Calculated properties

We ran optB88-vdW on monoclinic Mg2CuGeO4 (space group Cm) (+1.5% [001] uniaxial strain, lateral dimensions fixed) and found that its near-Fermi-level density of states (DOS, window half-width ≈ 0.2 eV) is 0.317 states/eV per atom, its elastic strain energy is 0.874 meV/atom and its uniaxial stress (tension positive) is 1.978 GPa.

When hexagonal ZrNi (space group P-6m2) (at 7.5 gigapascals) is calculated with PBE, the near-Fermi-level density of states (DOS, window half-width ≈ 0.2 eV) is 0.589 states/eV per atom.

When Cu6ZnBi (space group Pmm2) is calculated with PBE, the near-Fermi-level density of states (DOS, window half-width ≈ 0.2 eV) is 0.297 states/eV per atom.

We ran LDA on monoclinic NiAl (space group C2/m) (+2% equibiaxial strain in (010)) (remark: doubtful: the average over energy may be far from the value at the Fermi level itself, and can even change the other way) and found that its near-Fermi-level density of states (DOS, window half-width ≈ 0.2 eV) is 0.520 states/eV per atom.

We ran revTPSS on rhombohedral Pb2ZrRuO6 (space group R3m) (at 8 gigapascals) and found that its near-Fermi-level density of states (DOS, window half-width ≈ 0.2 eV) is 0.273 states/eV per atom, its spin polarization around the Fermi energy is -97.62 % and its largest atomic spin magnetic moment is 1.401 μB.

When cubic PtMn3 (space group Pm-3m) is calculated with PBEsol (remark: not the ground state; doubtful), the near-Fermi-level density of states (DOS, window half-width ≈ 0.2 eV) is 1.223 states/eV per atom.

When CoFe (ordered CsCl type, Pm-3m) is measured, the ordered moment is 3.05 μB (for Fe, approximate). When monoclinic CoFe (space group P2_1/m) is calculated with PBEsol, the near-Fermi-level density of states (DOS, window half-width ≈ 0.2 eV) is 0.916 states/eV per atom, the ⟨v_F⟩ is 3.106 10⁵ m/s, the spin polarization around the Fermi energy is -65.00 % and the largest atomic spin magnetic moment is 2.523 μB.

When orthorhombic AuCuSn8 (space group C222) (+1.6% [010] uniaxial strain, lateral dimensions fixed) is calculated with PBE (remark: doubtful), the near-Fermi-level density of states (DOS, window half-width ≈ 0.2 eV) is 0.494 states/eV per atom.

We ran PBE on PdCoSe2 (space group R-3m) (+2.4% biaxial strain in the (0001) plane) and found that its near-Fermi-level density of states (DOS, window half-width ≈ 0.2 eV) is 0.939 states/eV per atom, its ⟨v_F⟩ is 2.377 10⁵ m/s, its elastic strain energy is 7.044 meV/atom and its average in-plane stress (tensile positive) is 2.425 GPa.

We ran LDA on SiSn (space group I-4m2) (at 6 GPa) and found that its near-Fermi-level density of states (DOS, window half-width ≈ 0.2 eV) is 0.388 states/eV per atom and its ⟨v_F⟩ is 12.64 10⁵ m/s.

We ran r²SCAN on hexagonal Zr3Bi (space group P6_3/mmc) and found that its near-Fermi-level density of states (DOS, window half-width ≈ 0.2 eV) is 1.177 states/eV per atom.

When CdHf5 (space group P-62m) is calculated with PBE, the near-Fermi-level density of states (DOS, window half-width ≈ 0.2 eV) is 0.800 states/eV per atom.

When orthorhombic WTiO4 (space group Cmmm) (+1% uniaxial deformation along [001]) is calculated with PBEsol, the near-Fermi-level density of states (DOS, window half-width ≈ 0.2 eV) is 0.597 states/eV per atom, the elastic strain energy is 0.938 meV/atom and the uniaxial stress (tension positive) is 2.893 GPa.

We ran RPBE on trigonal AuCuSn2 (space group P-3m1) (-1.2% uniaxial deformation along [0001]) and found that its near-Fermi-level density of states (DOS, window half-width ≈ 0.2 eV) is 0.314 states/eV per atom and its ⟨v_F⟩ is 11.51 10⁵ m/s.

We ran r²SCAN on hexagonal ZrCuPb (space group P6_3/mmc) (remark: doubtful) and found that its near-Fermi-level density of states (DOS, window half-width ≈ 0.2 eV) is 0.308 states/eV per atom.

We ran PBEsol on A15 Nb3Sb (remark: doubtful) and found that its near-Fermi-level density of states (DOS, window half-width ≈ 0.2 eV) is 0.482 states/eV per atom.

When rutile TaO2 is calculated with LDA (VWN), the near-Fermi-level density of states (DOS, window half-width ≈ 0.2 eV) is 0.396 states/eV per atom.

We ran r²SCAN on CoAg2Cu (space group P-6m2) (+1% biaxial strain in the (0001) plane) and found that its near-Fermi-level density of states (DOS, window half-width ≈ 0.2 eV) is 0.436 states/eV per atom, its ⟨v_F⟩ is 6.486 10⁵ m/s, its spin polarization around the Fermi energy is -37.20 % and its largest atomic spin magnetic moment is 2.106 μB.

We ran SCAN on orthorhombic AuTe2I (space group Pmma) (+3% equibiaxial strain in (010)) (remark: doubtful) and found that its near-Fermi-level density of states (DOS, window half-width ≈ 0.2 eV) is 0.126 states/eV per atom.

We ran PBE on trigonal Fe2Ni (space group P-3m1) ((0001) plane strained biaxially by +2%, remaining dimensions unchanged) and found that its near-Fermi-level density of states (DOS, window half-width ≈ 0.2 eV) is 1.050 states/eV per atom, its ⟨v_F⟩ is 2.810 10⁵ m/s, its spin polarization around the Fermi energy is -69.40 %, its largest atomic spin magnetic moment is 2.625 μB, its elastic strain energy is 9.747 meV/atom and its average in-plane stress (tensile positive) is 6.743 GPa.

When hexagonal CsYMn2O6 (space group P-6m2) is calculated with PBE, the near-Fermi-level density of states (DOS, window half-width ≈ 0.2 eV) is 0.128 states/eV per atom, the spin polarization around the Fermi energy is 18.73 % and the largest atomic spin magnetic moment is 2.666 μB.

When orthorhombic TiNiGe2 (space group Pmn2_1) (-1.5% equibiaxial strain in (001)) is calculated with PBEsol, the near-Fermi-level density of states (DOS, window half-width ≈ 0.2 eV) is 0.412 states/eV per atom, the elastic strain energy is 5.516 meV/atom and the average in-plane stress (tensile positive) is -4.159 GPa.

When cubic ordered Mg0.75Cd0.25 (space group Pm-3m) is calculated with r2SCAN+rVV10, the near-Fermi-level density of states (DOS, window half-width ≈ 0.2 eV) is 0.377 states/eV per atom, the ⟨v_F⟩ is 10.95 10⁵ m/s, the G_VRH is 18.01 GPa, the Hill-averaged Young's modulus is 47.67 GPa, the elastic modulus C11 is 58.14 GPa and the elastic modulus C12 is 38.42 GPa.

We ran WC on orthorhombic ordered HfSi0.5Ge0.5 (space group Pmmm) and found that its near-Fermi-level density of states (DOS, window half-width ≈ 0.2 eV) is 0.447 states/eV per atom.

When orthorhombic NbMo3 (space group Cmmm) (-2% uniaxial deformation along [010]) is calculated with optB88-vdW, the near-Fermi-level density of states (DOS, window half-width ≈ 0.2 eV) is 0.537 states/eV per atom, the ⟨v_F⟩ is 6.994 10⁵ m/s, the elastic strain energy is 5.651 meV/atom and the uniaxial stress (tension positive) is -5.531 GPa.

When rock-salt BiSe (at 2 gigapascals) is calculated with PBEsol, the near-Fermi-level density of states (DOS, window half-width ≈ 0.2 eV) is 0.689 states/eV per atom and the ⟨v_F⟩ is 10.27 10⁵ m/s.

We ran r²SCAN on tetragonal HfNb2N3 (space group I4/mmm) (+0.5% equibiaxial strain in (110)) and found that its near-Fermi-level density of states (DOS, window half-width ≈ 0.2 eV) is 0.309 states/eV per atom, its elastic strain energy is 1.151 meV/atom and its average in-plane stress (tensile positive) is 3.271 GPa.

We ran PBE on orthorhombic TiPtSi2 (space group Pmma) and found that its near-Fermi-level density of states (DOS, window half-width ≈ 0.2 eV) is 0.517 states/eV per atom.

When trigonal GaB3As2Sb2 (space group P3m1) (-0.8% uniaxial deformation along [0001]) is calculated with PBEsol, the near-Fermi-level density of states (DOS, window half-width ≈ 0.2 eV) is 0.058 states/eV per atom, the elastic strain energy is 0.910 meV/atom and the uniaxial stress (tension positive) is -2.027 GPa.

We ran PBE on monoclinic RuCo3 (space group C2/m) and found that its near-Fermi-level density of states (DOS, window half-width ≈ 0.2 eV) is 1.670 states/eV per atom, its ⟨v_F⟩ is 2.412 10⁵ m/s, its spin polarization around the Fermi energy is -18.57 % and its largest atomic spin magnetic moment is 1.416 μB.

We ran PBE on tetragonal PtNiGa2 (space group P4/mmm) ((001) plane strained biaxially by +2.4%, remaining dimensions unchanged) and found that its near-Fermi-level density of states (DOS, window half-width ≈ 0.2 eV) is 0.469 states/eV per atom.

We ran PBEsol on rhombohedral Sb (space group R-3m) ((10-10) plane strained biaxially by -2.25%, remaining dimensions unchanged) (remark: doubtful: the k-mesh, or the interpolation on it, may be too coarse) and found that its near-Fermi-level density of states (DOS, window half-width ≈ 0.2 eV) is 0.113 states/eV per atom.